Task: estimate the r²SCAN result for Cu substituting for C ($\mathrm{Cu_{C}}$) in vanadium aluminum carbide V$_{2}$AlC in P6$_{3}$/mmc.
Answer: Cu magnetic moment 0.0 μB, defect relaxation volume 12.9 Å3 and shortest Cu-V interatomic distance 2.22 angstrom

Task: estimate the r²SCAN result for Cu diffusion via vacancies in titanium nitride Ti$_{2}$N in P4$_{2}$/mnm (substitutional on the Ti site, paired with V_Ti).
Answer: magnetic moment of Cu in the lowest-energy state 0.0 μB, relaxation volume in the lowest-energy state -4.8 Å3 and shortest Cu-N distance in the lowest-energy state 2.03 angstrom

Task: estimate the r²SCAN result for Cu diffusion via vacancies in tantalum carbide Ta$_{2}$C in P$\bar{3}$m1 (substitutional on the Ta site, paired with V_Ta).
Answer: magnetic moment of Cu in the lowest-energy state 0.0 μB, relaxation volume in the lowest-energy state -4.5 Å3 and shortest Cu-C distance in the lowest-energy state 2.15 angstrom

Task: estimate the r²SCAN result for Cu on Zn's site at the prismatic stacking fault on (11-20) in ZnO in P63mc (with a shift of 1/2[1-101], charge -1) (remark: the charge may not stay on the guest).
Answer: local magnetic moment on Cu in the bulk-like region away from the fault 0.23 μB

Task: estimate the r²SCAN result for Cu hopping between interstitial positions in Zr in P6$_{3}$/mmc.
Answer: local magnetic moment on Cu in the transition state 0.0 μB, V$_{rel}$ (saddle point) 13.4 Å3 and d$_{min}$(Cu-Zr) at the TS 2.44 angstrom

Q: What does r²SCAN give for Cu diffusion via vacancies in tantalum aluminum carbide Ta$_{2}$AlC in P6$_{3}$/mmc (substitutional on the Al site, paired with V_Al)?
A: The local magnetic moment on Cu in the transition state is 0.0 μB, the V$_{rel}$ (saddle point) is 0.2 Å3, the d$_{min}$(Cu-Ta) at the TS is 2.81 angstrom and the d$_{min}$(Cu-Al) at the TS is 2.93 angstrom.